Within vdW-DF-C09, Cs2TaCl6 [P-3m1] is found to have a formation energy of -2.0 eV per atom. In the lab, Cs2TaCl6 (Fm-3m) shows a formation enthalpy of -1711 kJ/mol (single crystal, 298 K).

Within PET-MAD-S 1.6 (machine-learned potential), the (010) Ag5Cu surface [Cm] (slab thickness = 8.5 Å) is found to have a surface energy of 1.1 J/m².

The neutral Cu_Ir defect in Ru3IrCu2Al6 [P4mm] (48-atom supercell, referenced to the pure elements) was studied in DFT (r2SCAN), where its formation energy equals 1.6 eV.

The Lu_Pt defect (site 1 of 3) in platinum(II) sulfide [P4_2/m] (1/16 substitution) was studied in DFT (r2SCAN), where its substitution energy equals -2.7 eV.

Ir4Cu3O12 [Im-3] was studied in PBEsol+DMFT, where its largest lasting moment of a d shell in the paramagnet equals 0.036 μB and its largest instantaneous moment of a d shell equals 0.331 μB.

The (010) surface of Ca2CoTeO6 [P21/c] (5.6 Å film) was studied in DFT (r2SCAN), where its ionization potential equals 5.6 eV.

The Zn_Pt defect in Nb2Mn3Pt [R-3m] (1/4 substitution) was studied in DFT (LDA), where its density of states within about 0.4 eV of the Fermi level equals 1.207 states/eV per atom.

Within AM05, Sc4RuCo [I422] is found to have a density of states within about 0.4 eV of the Fermi level of 1.042 states/eV per atom.